Relaxed structures from a DFT study of the Ga vacancy at the As core of the perfect 60° dislocation in GaAs (F-43m)

They can include metastable forms and reference structures, such as a clean host or a free molecule. Learned potentials proposed many of the starting structures, and made any amorphous part.

The defect in the dipole's cell (As288Ga287, charge -1), relaxed in r2SCAN:
575
Lattice="18.9511 -19.7375 -0.8986 22.6495 19.7375 0.508 0 0 16.0337" pbc="T T T"
As 24.818 -0.429 -0.213
As 23.014 -3.705 0.027
Ga 18.32 -2.879 0.013
Ga 25.317 -2.865 0.027
As 16.086 -3.743 0.11
Ga 11.671 -2.844 0.131
As 20.645 -16.857 0.207
Ga 23.025 -16.021 0.206
As 23.193 -13.555 0.237
As 25.61 -10.269 0.238
Ga 20.931 -9.448 0.224
As 20.875 -6.989 0.169
As 27.958 -6.908 0.217
Ga 16.273 -6.168 0.22
Ga 23.18 -6.168 0.151
As 30.337 -3.425 0.197
Ga 16.126 -16.035 0.264
As 16.28 -13.583 0.321
Ga 25.56 -12.761 0.257
Ga 18.584 -12.738 0.263
As 18.627 -10.284 0.265
Ga 27.954 -9.427 0.282
Ga 30.301 -5.983 0.28
Ga 14.079 -9.488 0.384
As 14.03 -7.074 0.39
As 11.789 -10.287 0.505
Ga 32.877 -2.732 0.496
Ga 9.507 -6.3 0.598
As 7.19 -7.015 0.707
As 9.536 -3.895 0.695
As 40.432 -0.435 0.66
As 33.505 -0.311 0.736
Ga 35.916 0.449 0.691
As 36.462 2.872 0.834
Ga 5.183 -2.848 0.866
As 5.769 -0.432 1.048
Ga 1.204 0.444 1.047
Ga 32.135 3.974 1.005
Ga 34.444 7.046 0.956
Ga 8.213 0.383 1.073
As 8.846 2.783 1.128
As 29.899 3.114 1.143
As 32.13 6.362 1.056
Ga 11.431 3.511 1.218
Ga 27.562 7.087 1.238
Ga 29.827 10.308 1.155
As 11.312 6.045 1.273
Ga 13.656 6.932 1.328
As 13.659 9.457 1.283
As 27.532 9.511 1.252
Ga 22.966 10.281 1.35
Ga 25.332 13.592 1.335
Ga 25.437 3.75 1.415
As 18.391 6.14 1.411
As 25.313 6.197 1.353
Ga 20.693 6.975 1.406
As 20.663 9.441 1.377
Ga 16.002 10.278 1.352
As 23.028 12.74 1.377
As 16.065 12.767 1.357
Ga 18.425 13.561 1.396
As 25.512 16.046 1.412
As 14.404 -0.616 1.475
As 16.221 2.799 1.458
As 23.204 2.865 1.511
Ga 18.512 3.663 1.496
As 18.624 16.026 1.456
Ga 21 16.866 1.462
Ga 16.594 0.327 1.696
Ga 23.612 0.425 1.748
As 21.361 -0.438 1.774
As 28.269 -0.35 1.784
As 19.517 -3.716 2.038
Ga 21.788 -2.878 2.002
As 26.603 -3.649 2.076
Ga 14.968 -2.873 2.136
Ga 28.947 -2.763 2.13
Ga 30.265 0.909 2.071
Ga 19.54 -16.02 2.22
Ga 22.045 -12.731 2.242
As 22.097 -10.266 2.231
Ga 24.427 -9.45 2.233
As 17.421 -7.009 2.226
As 24.39 -6.973 2.171
Ga 19.698 -6.165 2.166
Ga 26.715 -6.129 2.198
As 12.726 -3.747 2.241
As 17.203 -16.883 2.254
As 19.714 -13.562 2.26
Ga 15.185 -12.731 2.34
As 29.118 -10.301 2.309
Ga 17.488 -9.451 2.272
As 31.477 -6.878 2.315
As 15.207 -10.301 2.369
Ga 12.851 -6.175 2.351
Ga 10.64 -9.495 2.522
Ga 33.855 -6.116 2.457
As 34.017 -3.63 2.507
As 10.617 -7.092 2.578
Ga 36.454 -2.858 2.568
Ga 6.087 -6.195 2.739
As 36.975 -0.428 2.684
Ga 39.36 0.422 2.674
As 6.19 -3.763 2.836
Ga 8.497 -3.07 2.759
Ga 32.569 0.736 2.783
Ga 35.462 3.794 2.858
As 35.541 6.215 2.938
As 2.3 -0.414 3.033
As 33.17 3.091 2.978
As 9.126 -0.714 3.067
Ga 4.692 0.436 3.057
As 5.214 2.867 3.102
Ga 7.666 3.62 3.131
Ga 30.995 7.128 3.081
As 30.968 9.531 3.136
Ga 28.756 3.912 3.165
As 7.766 6.116 3.168
As 28.717 6.32 3.224
As 12.681 2.693 3.305
Ga 10.144 6.907 3.254
As 24.113 9.461 3.344
Ga 12.49 10.326 3.267
Ga 26.395 10.313 3.272
As 26.436 12.75 3.318
Ga 13.246 0.204 3.407
As 26.593 2.921 3.425
Ga 14.989 3.622 3.423
As 14.877 6.119 3.36
As 21.875 6.161 3.414
Ga 17.199 6.963 3.401
Ga 24.153 7.01 3.36
As 17.178 9.446 3.365
Ga 19.505 10.265 3.381
As 19.573 12.733 3.397
Ga 21.902 13.567 3.391
Ga 24.442 16.893 3.432
As 19.752 2.855 3.526
Ga 22.023 3.703 3.497
As 22.105 16.025 3.455
As 17.893 -0.448 3.743
Ga 20.145 0.407 3.737
Ga 27.037 0.505 3.736
As 24.819 -0.426 3.796
As 23.015 -3.704 4.034
Ga 18.329 -2.874 4.021
Ga 25.318 -2.862 4.036
As 16.103 -3.773 4.127
As 20.652 -16.859 4.213
Ga 23.035 -16.027 4.211
As 23.195 -13.559 4.244
As 25.612 -10.275 4.247
Ga 20.931 -9.448 4.232
As 20.876 -6.989 4.176
As 27.958 -6.912 4.227
Ga 16.272 -6.198 4.237
Ga 23.181 -6.166 4.159
As 30.337 -3.427 4.205
Ga 16.124 -16.036 4.27
As 16.281 -13.585 4.327
Ga 25.562 -12.77 4.267
Ga 18.583 -12.735 4.269
As 18.627 -10.281 4.272
Ga 27.956 -9.433 4.293
As 13.997 -7.024 4.343
Ga 30.3 -5.986 4.288
Ga 11.679 -3.016 4.339
Ga 14.062 -9.451 4.365
As 11.213 -0.633 4.385
As 11.783 -10.273 4.504
Ga 32.875 -2.733 4.503
Ga 9.479 -6.346 4.614
As 7.168 -7.038 4.723
As 9.494 -3.963 4.731
As 40.444 -0.436 4.664
As 33.502 -0.312 4.742
Ga 35.912 0.449 4.697
As 36.461 2.871 4.841
Ga 5.195 -2.851 4.869
Ga 1.223 0.442 5.045
Ga 32.135 3.978 5.012
Ga 34.443 7.057 4.959
As 5.759 -0.441 5.064
Ga 8.202 0.345 5.064
As 8.848 2.757 5.147
As 32.13 6.368 5.062
As 29.9 3.116 5.15
Ga 27.558 7.081 5.246
Ga 29.816 10.291 5.164
Ga 11.398 3.441 5.276
As 11.324 6.001 5.272
Ga 13.658 6.921 5.341
As 13.658 9.448 5.291
As 27.524 9.502 5.26
Ga 25.339 13.594 5.34
Ga 25.435 3.747 5.423
As 18.4 6.151 5.421
As 25.309 6.193 5.361
Ga 20.703 6.982 5.414
As 20.668 9.446 5.385
Ga 16.002 10.273 5.36
Ga 22.972 10.284 5.357
As 23.033 12.742 5.383
As 16.065 12.764 5.365
Ga 18.425 13.56 5.404
As 25.522 16.045 5.416
As 16.25 2.83 5.486
As 23.202 2.864 5.518
Ga 18.547 3.681 5.51
As 18.626 16.025 5.464
Ga 21.003 16.866 5.469
As 14.446 -0.54 5.632
Ga 16.68 0.379 5.707
As 21.357 -0.439 5.784
As 28.271 -0.349 5.792
Ga 23.61 0.425 5.758
As 19.519 -3.716 6.044
Ga 21.792 -2.878 6.01
As 26.605 -3.647 6.082
Ga 14.948 -2.924 6.106
Ga 28.949 -2.762 6.138
Ga 30.266 0.912 6.082
Ga 19.538 -16.019 6.221
Ga 22.043 -12.73 6.245
As 22.096 -10.266 6.236
Ga 24.427 -9.45 6.238
As 17.422 -7.017 6.241
As 24.391 -6.973 6.177
Ga 19.699 -6.167 6.171
Ga 26.716 -6.127 6.204
As 17.203 -16.885 6.258
As 19.712 -13.562 6.264
Ga 15.182 -12.723 6.336
As 29.121 -10.321 6.314
Ga 17.487 -9.458 6.283
As 31.476 -6.883 6.322
As 12.759 -3.86 6.347
As 15.199 -10.288 6.352
Ga 12.879 -6.268 6.388
Ga 10.639 -9.511 6.536
Ga 33.853 -6.119 6.464
As 34.014 -3.632 6.513
As 10.616 -7.113 6.591
Ga 36.451 -2.859 6.572
As 36.971 -0.429 6.687
Ga 39.354 0.421 6.671
Ga 6.08 -6.2 6.753
Ga 8.482 -3.081 6.787
Ga 32.572 0.737 6.79
As 6.176 -3.769 6.853
Ga 35.462 3.796 6.863
As 35.539 6.218 6.94
As 2.297 -0.414 7.045
As 33.171 3.093 6.984
As 9.09 -0.721 7.128
Ga 4.69 0.433 7.067
As 5.217 2.864 7.112
Ga 30.993 7.121 7.09
As 30.964 9.522 7.146
Ga 7.672 3.608 7.154
Ga 28.754 3.908 7.173
As 7.769 6.105 7.179
As 28.715 6.316 7.232
Ga 10.153 6.878 7.259
Ga 12.489 10.319 7.275
Ga 26.393 10.31 7.281
As 26.43 12.746 7.329
As 12.675 2.702 7.357
As 26.591 2.919 7.433
As 14.877 6.12 7.375
As 21.876 6.162 7.425
Ga 17.202 6.963 7.414
Ga 24.154 7.009 7.37
As 17.178 9.445 7.374
As 24.111 9.46 7.354
Ga 19.506 10.265 7.389
As 19.574 12.732 7.405
Ga 21.904 13.567 7.397
Ga 24.448 16.892 7.437
Ga 13.182 0.243 7.543
As 19.759 2.857 7.544
Ga 14.997 3.628 7.455
Ga 22.03 3.703 7.509
As 22.108 16.025 7.461
Ga 27.036 0.504 7.743
As 17.89 -0.447 7.768
As 24.818 -0.428 7.805
Ga 20.149 0.41 7.751
As 23.018 -3.705 8.041
Ga 18.339 -2.88 8.029
Ga 25.32 -2.864 8.043
As 16.1 -3.747 8.13
As 20.645 -16.858 8.215
Ga 23.025 -16.019 8.212
As 23.192 -13.553 8.247
Ga 20.931 -9.45 8.238
As 20.877 -6.991 8.182
As 27.959 -6.911 8.229
Ga 16.274 -6.188 8.245
Ga 23.182 -6.169 8.165
As 30.338 -3.426 8.212
Ga 16.124 -16.034 8.273
As 16.278 -13.581 8.326
Ga 25.559 -12.764 8.272
Ga 18.583 -12.74 8.277
As 18.627 -10.287 8.28
As 25.61 -10.271 8.251
Ga 27.956 -9.43 8.292
Ga 30.301 -5.985 8.295
Ga 14.078 -9.497 8.379
As 14.025 -7.081 8.368
Ga 11.663 -3.051 8.381
As 11.787 -10.289 8.514
Ga 32.877 -2.732 8.511
As 11.169 -0.68 8.46
Ga 9.477 -6.369 8.628
As 7.164 -7.05 8.732
As 40.423 -0.436 8.666
As 33.505 -0.311 8.75
Ga 35.917 0.45 8.704
As 9.479 -3.986 8.753
As 36.46 2.873 8.847
Ga 5.182 -2.854 8.884
Ga 1.19 0.446 9.038
Ga 32.135 3.973 9.02
Ga 34.444 7.045 8.968
As 5.733 -0.442 9.091
Ga 8.183 0.328 9.132
As 32.13 6.36 9.07
As 8.837 2.744 9.181
As 29.9 3.112 9.158
Ga 29.813 10.281 9.173
Ga 11.386 3.425 9.344
As 11.321 5.992 9.293
Ga 27.556 7.076 9.255
As 13.656 9.446 9.3
As 27.52 9.497 9.27
Ga 25.332 13.589 9.35
Ga 25.436 3.745 9.433
As 18.397 6.149 9.434
As 25.308 6.191 9.371
Ga 13.654 6.919 9.36
Ga 20.701 6.98 9.425
As 20.665 9.444 9.394
Ga 16 10.271 9.37
Ga 22.968 10.281 9.366
As 23.027 12.739 9.393
As 16.063 12.763 9.373
Ga 18.422 13.558 9.411
As 25.512 16.041 9.429
As 16.244 2.827 9.509
As 23.202 2.863 9.531
Ga 18.543 3.679 9.525
As 18.62 16.024 9.469
Ga 20.995 16.865 9.471
As 14.411 -0.529 9.718
Ga 16.665 0.372 9.736
As 21.356 -0.439 9.796
As 28.27 -0.352 9.799
Ga 23.61 0.424 9.766
Ga 21.797 -2.879 10.016
As 19.527 -3.718 10.051
As 26.605 -3.65 10.09
Ga 14.96 -2.92 10.134
Ga 28.948 -2.764 10.146
Ga 30.267 0.907 10.086
Ga 19.538 -16.022 10.23
As 22.096 -10.267 10.245
Ga 24.427 -9.45 10.245
As 17.425 -7.012 10.248
As 24.391 -6.974 10.185
Ga 19.703 -6.17 10.18
Ga 26.717 -6.13 10.21
As 17.2 -16.881 10.266
As 19.713 -13.565 10.274
Ga 15.188 -12.74 10.349
Ga 22.043 -12.732 10.255
As 29.116 -10.301 10.315
Ga 17.49 -9.457 10.289
As 31.477 -6.878 10.33
As 12.79 -3.918 10.335
As 15.21 -10.311 10.37
Ga 12.889 -6.322 10.393
Ga 10.64 -9.531 10.545
Ga 33.855 -6.116 10.473
As 34.016 -3.63 10.522
As 10.616 -7.136 10.601
Ga 36.453 -2.858 10.582
As 36.974 -0.427 10.698
Ga 39.358 0.424 10.685
Ga 6.075 -6.211 10.761
Ga 8.476 -3.103 10.811
Ga 32.572 0.735 10.798
As 6.168 -3.778 10.864
Ga 35.462 3.792 10.873
As 2.241 -0.413 11.04
Ga 4.6 0.455 11.043
As 33.17 3.09 10.993
As 35.54 6.213 10.952
As 5.195 2.872 11.112
Ga 30.992 7.112 11.099
As 9.042 -0.74 11.228
Ga 7.651 3.624 11.171
Ga 28.755 3.903 11.181
As 7.76 6.119 11.182
As 28.713 6.31 11.24
As 30.963 9.512 11.153
Ga 10.139 6.909 11.258
Ga 12.489 10.326 11.283
Ga 26.389 10.305 11.29
As 26.425 12.742 11.338
As 12.66 2.692 11.427
As 26.591 2.916 11.443
As 14.871 6.119 11.389
As 21.873 6.16 11.435
Ga 17.196 6.961 11.427
Ga 24.151 7.006 11.379
As 17.174 9.443 11.384
As 24.108 9.457 11.363
Ga 19.502 10.262 11.399
As 19.568 12.73 11.413
Ga 21.896 13.564 11.405
Ga 24.422 16.889 11.439
Ga 14.986 3.626 11.485
Ga 22.024 3.701 11.52
As 22.09 16.022 11.467
As 19.752 2.857 11.558
As 17.884 -0.448 11.787
As 24.82 -0.43 11.811
Ga 13.407 0.296 11.795
Ga 20.141 0.41 11.761
Ga 27.037 0.501 11.751
Ga 18.345 -2.878 12.033
As 16.114 -3.747 12.145
As 23.017 -3.707 12.051
Ga 25.319 -2.866 12.051
As 20.642 -16.858 12.229
Ga 23.021 -16.022 12.225
Ga 20.932 -9.451 12.248
As 20.878 -6.992 12.193
As 27.958 -6.909 12.24
Ga 23.182 -6.169 12.174
As 30.337 -3.426 12.221
Ga 16.126 -16.036 12.287
As 16.279 -13.584 12.344
As 23.192 -13.555 12.259
Ga 25.559 -12.76 12.282
Ga 18.584 -12.74 12.286
As 18.627 -10.286 12.289
As 25.609 -10.268 12.261
Ga 27.954 -9.428 12.303
Ga 16.278 -6.186 12.254
Ga 30.301 -5.984 12.304
Ga 14.084 -9.509 12.39
As 14.036 -7.097 12.381
Ga 11.712 -3.252 12.397
As 11.294 -0.861 12.41
As 11.788 -10.29 12.529
Ga 32.877 -2.732 12.52
Ga 9.471 -6.406 12.638
As 7.154 -7.067 12.74
As 40.429 -0.434 12.684
Ga 35.917 0.449 12.715
As 9.469 -4.028 12.764
As 33.505 -0.311 12.76
Ga 5.151 -2.854 12.876
As 36.461 2.872 12.858
As 5.62 -0.422 13.049
Ga 32.135 3.972 13.031
Ga 34.444 7.043 12.98
Ga 1.201 0.445 13.068
Ga 7.985 0.38 13.105
As 32.13 6.36 13.081
As 8.81 2.75 13.171
As 29.9 3.113 13.169
Ga 29.808 10.266 13.18
As 11.302 6.045 13.281
Ga 27.553 7.07 13.262
As 13.656 9.455 13.308
As 27.515 9.489 13.278
Ga 11.413 3.514 13.422
Ga 25.434 3.742 13.441
As 18.393 6.147 13.444
As 25.305 6.187 13.379
Ga 13.649 6.929 13.373
Ga 20.695 6.978 13.434
As 20.662 9.442 13.403
Ga 15.999 10.276 13.38
Ga 22.965 10.279 13.374
As 23.022 12.737 13.4
As 16.064 12.766 13.382
Ga 18.423 13.56 13.422
Ga 25.325 13.588 13.356
As 25.488 16.041 13.429
As 16.227 2.818 13.526
As 23.201 2.86 13.538
Ga 18.519 3.674 13.536
As 18.622 16.025 13.481
Ga 20.997 16.867 13.486
Ga 16.604 0.34 13.741
As 21.359 -0.441 13.8
As 28.27 -0.351 13.809
Ga 23.611 0.421 13.772
Ga 21.79 -2.881 14.026
As 14.337 -0.428 14.016
As 19.519 -3.717 14.065
As 26.604 -3.649 14.1
Ga 14.974 -2.813 14.106
Ga 30.267 0.908 14.096
Ga 19.538 -16.02 14.244
As 24.39 -6.972 14.195
Ga 19.701 -6.166 14.188
Ga 26.716 -6.129 14.221
Ga 28.948 -2.764 14.155
As 17.202 -16.883 14.279
As 19.713 -13.563 14.284
Ga 22.044 -12.731 14.265
As 22.096 -10.266 14.256
As 29.116 -10.298 14.33
Ga 17.489 -9.457 14.298
Ga 24.427 -9.448 14.256
As 17.425 -7.014 14.257
As 31.476 -6.876 14.34
Ga 15.186 -12.732 14.365
As 15.206 -10.301 14.393
Ga 12.909 -6.347 14.415
As 12.868 -3.956 14.362
Ga 33.855 -6.115 14.482
As 34.016 -3.63 14.532
Ga 10.64 -9.525 14.56
As 10.626 -7.128 14.614
Ga 36.453 -2.858 14.593
As 36.973 -0.427 14.709
Ga 39.357 0.423 14.699
Ga 6.055 -6.231 14.765
Ga 8.395 -3.14 14.787
Ga 32.572 0.735 14.808
As 6.107 -3.805 14.855
Ga 35.463 3.792 14.883
As 8.847 -0.75 15.047
As 11.26 -0.534 14.963
As 33.171 3.09 15.003
As 35.541 6.214 14.963
As 2.273 -0.413 15.069
Ga 4.65 0.449 15.101
As 5.196 2.874 15.129
Ga 30.993 7.116 15.11
Ga 7.645 3.627 15.158
Ga 28.754 3.906 15.191
As 7.761 6.122 15.193
As 28.714 6.314 15.25
As 30.964 9.517 15.164
Ga 10.142 6.912 15.273
Ga 12.489 10.329 15.292
Ga 26.383 10.297 15.299
As 26.41 12.729 15.345
As 12.587 2.54 15.357
As 14.861 6.094 15.389
As 21.872 6.157 15.442
Ga 17.179 6.953 15.431
Ga 24.149 7.003 15.388
As 17.173 9.44 15.392
As 24.104 9.452 15.371
Ga 19.499 10.262 15.407
As 19.57 12.73 15.423
Ga 21.898 13.565 15.416
As 26.591 2.918 15.451
Ga 14.855 3.571 15.464
Ga 22.02 3.699 15.526
As 22.099 16.024 15.48
Ga 24.434 16.892 15.459
As 19.752 2.851 15.558
As 17.896 -0.452 15.783
Ga 20.143 0.403 15.763
Ga 27.036 0.502 15.76
